{"compound": "Ag2HgSiTeS3", "space_group": "Cm", "system": "holes", "method": "HSE06 with spin–orbit coupling", "thermopower S with 1e+18 carriers/cm³ at 900 K [μV K⁻¹]": 674, "thermopower S with 1e+19 carriers/cm³ at 900 K [μV K⁻¹]": 496, "thermopower S with 1e+20 carriers/cm³ at 900 K [μV K⁻¹]": 300, "thermopower S with 1e+21 carriers/cm³ at 900 K [μV K⁻¹]": 117}